First-principles data

When the (110) surface of B2 nickel monoaluminide (16.2 Å film) is calculated with DFT-PBEsol, the density of states within about 0.2 eV of the Fermi level is 0.482 states/eV per atom.
We ran SevenNet-0 (machine-learned potential) on Y4O4BrCl3 (space group I4mm) and found that its elastic Debye temperature is 275.4 K.
When an atomically thin sheet of arsenious oxide (As₂O₃) (space group Fdd2) (2 layers) is calculated with PBE+D2, the ionization potential is 6.08 eV.
We ran hybrid DFT (HSE06) on the (112̄0) surface of TlGaPAs (space group R3m) (4.1 Å film) and found that its ionization potential is 5.55 eV.
We ran HSE06@PBE on the (100) surface of ordered Hf₀.₅Zr₀.₅O₂ (space group Pmmn) (5.4 Å film) and found that its electron affinity is 1.51 eV.
We ran DFT-PBE on RhCoAl₂ (space group P4/mmm) and found that its density of states within about 0.2 eV of the Fermi level is 0.339 states/eV per atom, its mean Fermi velocity is 3.714 10⁵ m/s, its spin polarisation near the Fermi level is 30.92 % and its largest spin moment on one atom is 0.308 μB.
In the lab, bulk Os (P63/mmc) shows a band gap of 0 eV (a metal, no gap). We ran PBEsol+SOC on the (101̄0) surface of hcp osmium (14.2 Å film) and found that its calculated band gap is 0.00 eV.
Experimentally, bulk SrO (Fm-3m) has a band gap of 5.8 eV. We ran HSE06@PBE on the (001) surface of B1 strontium monoxide (7.8 Å film) and found that its calculated band gap is 3.73 eV.